Simulation summary

Task: estimate the PET-MAD-S 1.6 (machine-learned potential) result for HfO9Pb3TiZr (P3m1).
Answer: volume 13.8 Å³/atom

Task: estimate the PET-MAD-S 1.6+D3(BJ) (machine-learned potential) result for GaN4Sc2Y (R3m).
Answer: volume 11.5 Å³/atom

Task: estimate the PET-MAD-S 1.6 (machine-learned potential) result for TlScF4 (P4/mmm) (+3% uniaxial strain along [001]).
Answer: volume 18.3 Å³/atom

Q: What does rev-vdW-DF2 give for SnZnS2 (P-6m2)?
A: The volume is 27.3 Å³/atom.